Computed values

- amorphous InGaZnO4 (a-InGaZnO4), O atom (bonded to 2 In, 1 Ga and 1 Zn; 3.02 Å from the defect) at an O vacancy (charge +2; the missing O was bonded to 1 In, 2 Ga and 1 Zn; nearest metals In at 2.3 Å, Zn at 2.3 Å, Ga at 2.4 Å, Ga at 2.7 Å and Ga at 2.9 Å): r²SCAN (remark: such values missed their lab check; a learned potential made the glass; includes a lasting rearrangement of the glass) quadrupole coupling C_Q of ¹⁷O -1.92 MHz, field-gradient asymmetry η 0.77